According to r2SCAN+U+rVV10, AgBr<sub>13</sub>Mo<sub>6</sub> (P-1) has a nearest neighbours (Mo–Br) of 2.58 Å and a nearest neighbours (Ag–Br) of 2.65 Å.